Calculations on MgScZr2N (magnesium scandium zirconium nitride) (#123) with LDA yield an enthalpy of formation of -0.95 eV atom⁻¹.
Calculations on Sn3Se4 (tin selenide) (#12) with r²SCAN yield an enthalpy of formation of -0.38 eV atom⁻¹.
With HSE, we obtain for Al6TeO12 (#148) an enthalpy of formation of -2.58 eV atom⁻¹.
With GGA-PBEsol, we obtain for intermetallic Sr3YAl8 (#156) an enthalpy of formation of -0.30 eV atom⁻¹.
In the lab, AlSb (zincblende, F-43m) shows a formation enthalpy of -50.2 kJ/mol (300 K). With PET-MAD-S 1.6 (machine-learned potential), we obtain for aluminium antimonide (#136) an enthalpy of formation of -0.19 eV atom⁻¹.
With LDA, we obtain for InAlGa2Se6 (Cm) (remark: doubtful: it includes the strain energy of another functional's geometry) an enthalpy of formation of -0.56 eV atom⁻¹.
With r²SCAN, we obtain for Ta2TiWC3 (tantalum titanium tungsten carbide) (#160) an enthalpy of formation of -0.61 eV atom⁻¹.
Calculations on Al3InTe4 (I-42m) with MS0 yield an enthalpy of formation of -0.08 eV atom⁻¹.
Calculations on RbCrTeS (Cm) with r²SCAN yield an enthalpy of formation of -0.95 eV atom⁻¹.
Calculations on Ta3TiV2C6 (P3m1) with PET-OMAD-S (machine-learned potential) yield an enthalpy of formation of -0.67 eV atom⁻¹.
Calculations on Cd3ZnTe4 (cadmium zinc telluride) (#38) with r²SCAN yield an enthalpy of formation of -0.55 eV atom⁻¹.
With r²SCAN+SOC, we obtain for intermetallic WMoRu3Rh3 (#38) an enthalpy of formation of -0.19 eV atom⁻¹.
Calculations on intermetallic Sc2Ru3Ni (#166) with LAK (remark: doubtful: it includes the strain energy of another functional's geometry) yield an enthalpy of formation of -0.41 eV atom⁻¹.
With GGA-PBEsol, we obtain for LiSrSb (lithium strontium antimonide) (#129) an enthalpy of formation of -0.97 eV atom⁻¹.
With LDA, we obtain for GaTlSSe (#186) an enthalpy of formation of -0.37 eV atom⁻¹.
With GGA-PBEsol, we obtain for WZr3C4 (tungsten zirconium carbide) (#38) an enthalpy of formation of -0.08 eV atom⁻¹.
With r²SCAN, we obtain for intermetallic EuCa2Zn2 (#65) an enthalpy of formation of -0.19 eV atom⁻¹.
Calculations on intermetallic SrMgCu2Zn2 (#164) with LDA (remark: doubtful: it includes the strain energy of another functional's geometry) yield an enthalpy of formation of -0.15 eV atom⁻¹.
Calculations on Hf2MoN3 (hafnium molybdenum nitride) (#71) with rev-vdW-DF2 (remark: doubtful: it includes the strain energy of another functional's geometry) yield an enthalpy of formation of -1.46 eV atom⁻¹.
Calculations on In3Hg2CdSb3O3 (#8) with r²SCAN yield an enthalpy of formation of -0.43 eV atom⁻¹.
With LAK, we obtain for CsKTeBr4I2 (I-4m2) an enthalpy of formation of -1.24 eV atom⁻¹.
With HSE, we obtain for Ti3Ir2PtAl3 (P-62m) an enthalpy of formation of -1.05 eV atom⁻¹.
With RPA@r²SCAN, we obtain for SrLiNaSiO4 (#82) an enthalpy of formation of -2.85 eV atom⁻¹.
With SevenNet-0 (machine-learned potential), we obtain for Rb2CsNbO4 (rubidium cesium niobium oxide) (#121) an enthalpy of formation of -2.15 eV atom⁻¹.